{"compound": "galena (PbS)", "system": "tungsten atom occupying a lead lattice site", "method": "HSE", "remark": "a charge may not be stable; a further charge may be stable; this method missed its lab check", "highest thermodynamically stable charge state [e]": 4}
{"compound": "tetragonal ordered AlSb0.5As0.5", "space_group": "P-4m2, no. 115", "system": "silver in an interstitial position, an ordered alloy", "method": "DD-RSH-CAM", "remark": "a lower state may be missing; this method missed its lab check", "highest thermodynamically stable charge state [e]": 1, "lowest stable defect charge state [e]": 0.00}
{"compound": "cubic Dy2O3", "system": "lead atom occupying a dysprosium lattice site, on the 8a site with 6 O neighbours at a mean 2.28 Å", "method": "HSE", "remark": "this method missed its lab check", "highest thermodynamically stable charge state [e]": 1, "lowest stable defect charge state [e]": -1}
{"compound": "luzonite Ga3AlAs4", "space_group": "P-43m", "system": "Au on Ga's site, an ordered alloy", "method": "HSE", "remark": "a lower state may be missing", "highest thermodynamically stable charge state [e]": 0.00}
{"compound": "cubic ordered Mg0.75Cd0.25Te", "space_group": "P-43m, no. 215", "system": "sodium atom occupying a cadmium lattice site, an ordered alloy", "method": "DD-RSH-CAM", "remark": "a lower state may be missing; a further charge may be stable; this method missed its lab check", "highest thermodynamically stable charge state [e]": 1, "lowest stable defect charge state [e]": -1}
{"compound": "alpha-quartz GeO2", "system": "manganese atom occupying a germanium lattice site", "method": "r²SCAN with HSE06 band edges", "remark": "the carriers may be the host's own; a charge may not be stable; a further charge may be stable; this method missed its lab check", "highest thermodynamically stable charge state [e]": 2}
{"compound": "zinc-blende CdS", "space_group": "F-43m", "system": "Se on S's site", "method": "DD-RSH-CAM", "remark": "a charge may not be stable; a further charge may be stable", "highest thermodynamically stable charge state [e]": 2, "lowest stable defect charge state [e]": 0.00}
{"compound": "cubic ordered Ga0.25Al0.75P", "space_group": "P-43m, no. 215", "system": "magnesium atom occupying an aluminum lattice site, an ordered alloy", "method": "r²SCAN with HSE06 band edges", "remark": "a further charge may be stable; this method missed its lab check", "highest thermodynamically stable charge state [e]": 0.00, "lowest stable defect charge state [e]": -1}
{"compound": "ferroelectric NbLiO3", "system": "gold atom occupying a lithium lattice site", "method": "r²SCAN with HSE06 band edges", "remark": "a further charge may be stable", "highest thermodynamically stable charge state [e]": 4, "lowest stable defect charge state [e]": 0.00}
{"compound": "zinc-blende CdTe", "space_group": "F-43m", "system": "interstitial Zn", "method": "HSE", "remark": "a further charge may be stable; a lower state may be missing; this method missed its lab check", "highest thermodynamically stable charge state [e]": 2, "lowest stable defect charge state [e]": 0.00}
{"compound": "tetragonal PbTiO3", "space_group": "P4mm", "system": "Sc on Pb's site", "method": "r²SCAN with HSE06 band edges", "remark": "a further charge may be stable; this method missed its lab check", "highest thermodynamically stable charge state [e]": 1, "lowest stable defect charge state [e]": 0.00}
{"compound": "Ga3AlP4", "space_group": "P-43m", "system": "Fe on Ga's site, an ordered alloy", "method": "DD-RSH-CAM", "remark": "this method missed its lab check", "highest thermodynamically stable charge state [e]": 0.00, "lowest stable defect charge state [e]": -1}
{"compound": "MgZn7Se8", "space_group": "F-43m", "system": "interstitial Mo, an ordered alloy", "method": "HSE", "remark": "a lower state may be missing; a further charge may be stable; this method missed its lab check", "highest thermodynamically stable charge state [e]": 3, "lowest stable defect charge state [e]": 0.00}
{"compound": "cubic ordered AlSb0.125As0.875", "space_group": "F-43m, no. 216", "system": "tin atom occupying an antimony lattice site, an ordered alloy", "method": "DD-RSH-CAM", "remark": "a lower state may be missing; a further charge may be stable; this method missed its lab check", "highest thermodynamically stable charge state [e]": 1, "lowest stable defect charge state [e]": -1}
{"compound": "orthorhombic ZrPbO3", "space_group": "Pbam, no. 55", "system": "strontium atom occupying a zirconium lattice site", "method": "DD-RSH-CAM", "remark": "a further charge may be stable", "highest thermodynamically stable charge state [e]": 0.00, "lowest stable defect charge state [e]": -2}
{"compound": "monoclinic BiSbTe3", "space_group": "P2/m, no. 10", "system": "iron atom occupying a bismuth lattice site, an ordered alloy", "method": "r²SCAN+rVV10 with HSE06 band edges", "remark": "this method missed its lab check", "highest thermodynamically stable charge state [e]": 0.00, "lowest stable defect charge state [e]": -1}
{"compound": "2H-MoTe2", "system": "gold atom occupying a molybdenum lattice site", "method": "r²SCAN+rVV10 with HSE06 band edges", "remark": "a further charge may be stable", "highest thermodynamically stable charge state [e]": 1, "lowest stable defect charge state [e]": -1}
{"compound": "zinc blende Ge0.5Si0.5", "space_group": "F-43m, no. 216", "system": "vanadium atom occupying a silicon lattice site", "method": "r²SCAN with HSE06 band edges", "remark": "a charge may not be stable; a further charge may be stable; this method missed its lab check", "highest thermodynamically stable charge state [e]": 0.00}
{"compound": "rhombohedral TiZrPb2O6", "space_group": "R3m, no. 160", "system": "rhodium atom occupying a titanium lattice site", "method": "DD-RSH-CAM", "remark": "a further charge may be stable", "highest thermodynamically stable charge state [e]": 4, "lowest stable defect charge state [e]": -3}
{"compound": "B1 PbSe", "system": "hydrogen in an interstitial position", "method": "HSE", "remark": "a charge may not be stable; a further charge may be stable; this method missed its lab check", "highest thermodynamically stable charge state [e]": 1, "lowest stable defect charge state [e]": -1}
{"compound": "zinc blende InSb", "space_group": "F-43m, no. 216", "system": "nickel in an interstitial position", "method": "r²SCAN+rVV10 with HSE06 band edges", "remark": "a lower state may be missing; a further charge may be stable; this method missed its lab check", "highest thermodynamically stable charge state [e]": 1, "lowest stable defect charge state [e]": 0.00}
{"compound": "cubic ordered In0.25Al0.75P", "space_group": "P-43m, no. 215", "system": "cerium atom occupying an indium lattice site, an ordered alloy", "method": "DD-RSH-CAM", "remark": "a charge may not be stable; not checked against measurements", "highest thermodynamically stable charge state [e]": 1, "lowest stable defect charge state [e]": 0.00}
{"compound": "triclinic ordered GeSe0.25S0.75", "space_group": "P-1, no. 2", "system": "silver in an interstitial position, an ordered alloy", "method": "DD-RSH-CAM", "remark": "a lower state may be missing; this method missed its lab check", "highest thermodynamically stable charge state [e]": 1, "lowest stable defect charge state [e]": -1}
{"compound": "cubic ordered In0.25Al0.75As", "space_group": "P-43m, no. 215", "system": "zirconium atom occupying an indium lattice site, an ordered alloy", "method": "DD-RSH-CAM", "remark": "a lower state may be missing; a further charge may be stable; this method missed its lab check", "highest thermodynamically stable charge state [e]": 1}
{"compound": "tetragonal ordered Mg0.5Zn0.5Se", "space_group": "P-4m2, no. 115", "system": "palladium in an interstitial position, an ordered alloy", "method": "DD-RSH-CAM", "remark": "a lower state may be missing; a further charge may be stable; this method missed its lab check", "highest thermodynamically stable charge state [e]": 2, "lowest stable defect charge state [e]": 0.00}
{"compound": "cubic ordered Ga0.875Al0.125As", "space_group": "F-43m, no. 216", "system": "barium atom occupying a gallium lattice site, an ordered alloy, on the 24g site with 4 As neighbours at a mean 2.46 Å", "method": "r²SCAN with HSE06 band edges", "remark": "this method missed its lab check", "highest thermodynamically stable charge state [e]": 1, "lowest stable defect charge state [e]": -1}
{"compound": "Al7BN8", "space_group": "Cm", "system": "interstitial Ar, an ordered alloy", "method": "DD-RSH-CAM", "remark": "the carriers may be the host's own; a lower state may be missing; this method missed its lab check", "highest thermodynamically stable charge state [e]": 4, "lowest stable defect charge state [e]": -2}
{"compound": "FeSi-type RuSi", "space_group": "P213", "system": "interstitial K", "method": "DD-RSH-CAM", "remark": "the carriers may be the host's own; a lower state may be missing; the guest may have taken a host atom's site; a further charge may be stable; this method missed its lab check", "highest thermodynamically stable charge state [e]": 1, "lowest stable defect charge state [e]": 0.00}
{"compound": "rhombohedral AlLaO3", "system": "tantalum atom occupying an aluminum lattice site", "method": "r²SCAN with HSE06 band edges", "remark": "a further charge may be stable", "highest thermodynamically stable charge state [e]": 2, "lowest stable defect charge state [e]": 1}
{"compound": "Al4Sb3As", "space_group": "P-43m", "system": "S on As's site, an ordered alloy", "method": "HSE", "remark": "this method missed its lab check", "highest thermodynamically stable charge state [e]": 1, "lowest stable defect charge state [e]": 0.00}
{"compound": "cubic GaSb", "system": "cadmium atom occupying a gallium lattice site", "method": "DD-RSH-CAM", "remark": "this method missed its lab check", "highest thermodynamically stable charge state [e]": 0.00, "lowest stable defect charge state [e]": -1}
{"compound": "CuAu-ordered Ga0.5Al0.5As", "system": "rhodium atom occupying an aluminum lattice site, an ordered alloy", "method": "r²SCAN with HSE06 band edges", "remark": "a charge may not be stable", "highest thermodynamically stable charge state [e]": 2, "lowest stable defect charge state [e]": -2}